DFT results

hexagonal GaN (gallium nitride) (#186), cleavage through a sheet of Y on Ga sites in the (10-10) plane, WZ phase, Y coverage of the plane 1.51 nm⁻² = 1 per 4 primitive surface cells, cell charge q = 0, interlayer distance at the cut 1.84 Å, both surfaces Ga–N terminated | r2SCAN | tensile stress across the cleavage plane when rigidly opened by 0.25 Å: 30.1 GPa | tensile stress across the cleavage plane when rigidly opened by 0.45 Å: 34.9 GPa | tensile stress across the cleavage plane when rigidly opened by 0.65 Å: 32.9 GPa | tensile stress across the cleavage plane when rigidly opened by 0.9 Å: 26.8 GPa | tensile stress across the cleavage plane when rigidly opened by 1.4 Å: 14.4 GPa | tensile stress across the cleavage plane when rigidly opened by 2.2 Å: 4.46 GPa
bare β-Si3N4(10-10) after 2 N → 3 O substitution at 3.0 nm⁻², recoil ejection of Si from the surface, kick along the outward normal to Si, 1 Si-N and 3 Si-O bonds to the surface, 1.04 Å below the highest atom, 1.32 nm² cell at 0 K | r²SCAN+rVV10 on r²SCAN geometries (remark: not checked against measurements) | energy required to fully detach neutral Si without re-optimisation of any atomic positions: 18.53 eV
SH- and H-passivated Ge(100)-2×1 (one of each per dimer, SH lining one side of the row and H the other), C atom (in C2H5Zn; bonded to 2 H, C and Zn) of the adsorbed product of the step S-H* + ZnEt2 → S-ZnEt* + C2H6, adsorbate coverage of 0.78 per nm² | r²SCAN ΔSCF on r²SCAN+rVV10 geometries (remark: not checked against measurements; the product may have lower forms) | carbon 1s core-level binding energy shift relative to C with 2 H, C and Zn neighbours in gaseous diethylzinc: -1.05 eV | initial-state C 1s core-level binding-energy shift relative to C bonded to 2 H, C and Zn in ZnEt2(g): 0.47 eV | final-state (screening) part of the C 1s shift (relative to C bonded to 2 H, C and Zn in gaseous ZnEt2): -1.52 eV
amorphous Al2O3 with a surface OH density of 7.2 nm⁻², intact adsorbed Pt(MeCp)Me3, adsorbate coverage of 0.90 per nm² | r²SCAN on r²SCAN+rVV10 geometries (remark: one small patch, and a learned potential made the glass; the surface is metastable, as it has a lower form) | change in the vacuum energy level from the adsorbate-free to the adsorbate-covered surface: 0.06 eV
zincblende aluminum arsenide, hydrogen interstitial, total spin moment of 0 μB in the +1 charge state and 1 μB in the 0 charge state | DD-r²SCAN (remark: one charge is never the lowest (negative U); such values missed their lab check) | relaxation energy in charge state +1, from the equilibrium geometry of charge state 0: 1.76 eV | relaxation energy in charge state 0, from the equilibrium geometry of charge state +1: 0.48 eV
m-hafnium oxide, indium replacing hafnium next to aluminum replacing hafnium, charge -1, spin 1/2, about C1 symmetry, nucleus: In with 6 O at 2.09 to 2.37 Å, part of the defect, 2.66 Å from the atom with the most spin | DD-PBE0 on HSE06 geometries (remark: this charge is never the stable one; the isotropic part lacks core polarization) | A_iso(¹¹⁵In): -48.1 MHz | anisotropic ¹¹⁵In hyperfine interaction constant b (A∥ = a + 2b): 3.65 MHz
4H-silicon carbide (#186), silicon on the carbon site next to silicon on the carbon site, lowest-energy configuration for each charge state | HSE06 (remark: not checked against measurements) | lowest eigenvalue of the elastic dipole tensor in charge state 0 (positive for lattice expansion): 40.4 eV | middle principal value of the elastic dipole tensor P_ij at q = 0 (positive = expands the crystal): 45.8 eV | elastic dipole tensor, max. principal value (q = 0, > 0 for expansion): 47.0 eV
an extra Ag atom in amorphous ZrSiO4, charge +1, mean over cells | r2SCAN (remark: not checked against measurements; a learned potential made the glass) | activation barrier for moving 10 Å from the ground-state site: 1.62 eV
gas-phase dissociation BMe2(hfac)⁻ → BMe(hfac)⁻ + CH3, hfac: hexafluoroacetylacetonato | ωB97M-V//ωB97X-D3(BJ) (remark: not checked against measurements) | dissociation energy (T = 0 K): 2.17 eV
amorphous In-Ga-Zn oxide (In:Ga:Zn = 2:1:3), O atom (bonded to 2 In and 2 Zn; 2.78 Å from the defect) at an O vacancy holding one H (charge +1; as H on metal; the missing O was bonded to 2 In and 2 Zn; nearest metals Zn at 1.8 Å, In at 2.0 Å, In at 2.5 Å, Zn at 2.7 Å and In at 3.5 Å) | r2SCAN (remark: such values missed their lab check; a learned potential made the glass) | ¹⁷O NMR quadrupolar coupling parameter C_Q: -2.25 MHz | electric field gradient asymmetry parameter: 0.72
a Si dangling bond (backed by two Si and one O) with added OH near the interface of HfSiO4 on Si(001), 0.7 Å into the Si from interface 1, the upper (001) face of Si against HfSiO4 | HSE06 (remark: one site in one model; the site was built around H, so may be tight; a lower structure may be missing; not checked against measurements) | E_b (positive if bound) relative to an isolated OH radical at fixed charge 0: 4.91 eV | OH binding energy (positive = bound), free-radical reference, Fermi level at the top of the Si valence band: 4.55 eV | OH binding energy vs. the free radical, positive when bound, E_F at Si mid-gap: 4.91 eV | E_b (>0 bound, free OH radical reference) with E_F at the CBM of Si: 4.85 eV
beta-Ga2O3 (C2/m), Hf on Ga's site next to N on O's site, in its lowest form at each charge | HSE06 (remark: not checked against measurements) | lowest eigenvalue of the elastic dipole tensor in charge state 0 (positive for lattice expansion): 10.5 eV | middle principal value of the elastic dipole tensor P_ij at q = 0 (positive = expands the crystal): 11.6 eV | elastic dipole tensor, max. principal value (q = 0, > 0 for expansion): 13.8 eV
HfO2/Si(001) interface, Si atom (bonded to 1 P at 2.33 Å and 3 Si at 2.37 to 2.42 Å; bonded to the added P; 1.6 Å into the Si from the interface) at a Si dangling bond (backed by two Si and one O) with P in place of the Si (charge 0; 0.4 Å into the Si from the interface) in a stack | PBEsol ΔSCF on HSE06 geometries (remark: atoms' shifts narrowly missed their lab check; one small model of the interface; the frozen core made Si's shifts 12% too large in test molecules) | Si 2p core-level shift relative to the mean binding energy inside defect-free Si: 0.23 eV | ΔE_init(Si 2p) relative to the mean binding energy inside the defect-free Si: 0.22 eV | ΔBE(Si 2p), final-state term, w.r.t. mean line inside defect-free Si: 0.01 eV
a-In–Ga–Zn–O with cation ratio In:Ga:Zn = 10:1:1, O atom (bonded to 4 In; to 3 In without the defect; 2.80 Å from the defect) at an O vacancy with one H 2.3 Å away (charge -1; as H on metal; the missing O was bonded to 3 In; the metals nearest to the vacant site are In at 1.5 Å, In at 1.9 Å, In at 2.3 Å, In at 3.1 Å and In at 3.5 Å) | r2SCAN (remark: not checked against measurements; a learned potential made the glass; it may ionize in a larger cell; metals trap two of the electrons, and in HSE06 such forms are almost never as stable as charge +1; without the cell's charged background, about 0.2 eV higher per unit of positive charge; with the core hole its sign may differ) | O 1s binding energy shift without final-state effects, relative to the O average in the defect-free film: 0.05 eV | O 1s binding energy shift in the initial-state approximation, relative to the same atom without the defect: 0.05 eV
MoF6 on a free-standing WS2 monolayer, not dissociated, surface concentration 0.72E14 cm-2 | r²SCAN+rVV10 (remark: not checked against measurements; the gap nearly closes, so it's sensitive to the cell and method) | binding energy to the surface (negative if bound): -0.34 eV
substitutional B at the Σ5 (210)[001] symmetric tilt grain boundary in diamond-structure Si, in charge state 0, with 0.99 nm² of boundary area per solute atom | r2SCAN (remark: not checked against measurements; a carrier is delocalized, so it depends on the cell's size) | segregation energy at the most stable site, relative to a substitutional site in bulk Si (negative = favorable segregation): -0.15 eV
hydroxylated α-cristobalite SiO2(101) (single silanols, 4.9 OH/nm²), band of the Si-O stretch of OH bonded to Hf and Si (one mode per cell) at the reacting site before the step O-HfCl2(OH)* + H2O → O-HfCl(OH)2* + HCl (earlier: HfCl4 binds at O-H and loses Cl as HCl, then H2O replaces the grafted group's Cl with OH, releasing HCl), 1.6 nm² per periodic cell | r²SCAN+rVV10 (remark: such values missed their lab check in r2SCAN+rVV10) | harmonic frequency ω: 835 1/cm
interstitial La in amorphous MgSiO3, ground-state site in each structural model, averaged over models | PBEsol on r²SCAN geometries (remark: not checked against measurements; a learned potential made the glass; charge or spin leaves the guest in some cells; inside a band) | (+1/0) thermodynamic transition level above the valence band edge: 3.82 eV
clean (111) surface of aluminum, band of the symmetric Al-Si stretch of Si bonded to three Al and two C (mixed with the motion of the slab's own bonds; one mode per cell) at the reacting site after the step SiMe3* → SiMe2* + Me* (earlier: SiMe3(NMe2) dissociates at its bond to NMe2), 1.1 nm² per periodic cell | PBEsol (remark: such values missed their lab check in r2SCAN+rVV10; the product may have lower forms) | harmonic frequency ω: 291 1/cm
amorphous ternary oxide containing gallium and zinc in a mole ratio of 2 to 1, Zn atom (bonded to 4 O and 1 H; to 4 O without the defect; 2.10 Å from the defect) at interstitial H (charge -1; as H on metal; nearest metals Ga at 1.6 Å, Zn at 2.1 Å, Zn at 2.8 Å, Ga at 2.9 Å and Zn at 3.5 Å) | HSE06 on r²SCAN geometries (remark: such values missed their lab check; a learned potential made the glass; usually not the lowest form at this charge; includes a lasting rearrangement of the glass) | electric quadrupole interaction constant C_Q(⁶⁷Zn): 38.9 MHz
TiCl4 adsorbed on Al-terminated γ-TiAl(110) precovered with 6.6 C2H5 per nm², slab cell with a surface area of 1.37 nm² | r²SCAN+rVV10//rev-vdW-DF2 (remark: the same calculation in rev-vdW-DF2 missed its lab check on clean surfaces; the surface itself rearranges; the energy of spin polarization is rev-vdW-DF2's; the program warned about an electronic state; an adsorbed state may be short-lived; may include a further rebuilding of the surface; the slab's lower magnetic state isn't used; it binds differently on the clean surface) | change in adsorbate binding energy from the clean surface (positive = weakened, negative = strengthened): 2.05 eV
homogeneous gas reaction in which Ru(PF3)4 oxidatively adds H2 to afford RuH2(PF3)4 | ωB97X-D3(BJ) | r(H···H) in the product, broken bond: 2.20 Å | Mayer bond order of the broken H–H bond in the product: 0.00 | Ru-H distance in the product (new bond): 1.63 Å | Mayer's bond order for the new ruthenium-hydrogen bond in the reaction product: 0.80 | Ru Hirshfeld charge (product): -0.03 e
AlSb (F-43m) with C replacing 1.56% of the Sb atoms (2.7×10²⁰ cm⁻³), ordered neutral dopants, lattice constants fixed at pristine r2SCAN+rVV10 values | r2SCAN (remark: the same calculation in HSE06 missed its lab check) | relative SOC shift of the hole optical mass in the pristine crystal under equivalent rigid-band hole doping: 19 %
CH3C(O)CHC(CH2)O adsorbed on Si-terminated IrSi(011) (axes b < a < c) precovered with 2.5 OH per nm², slab cell with a surface area of 1.57 nm² | RPBE//rev-vdW-DF2 (remark: the same calculation in rev-vdW-DF2 missed its lab check on clean surfaces) | formation energy referenced to gas-phase CH4, H2O and H2: 5.99 eV | change in adsorbate binding energy from the clean surface (positive = weakened, negative = strengthened): 0.02 eV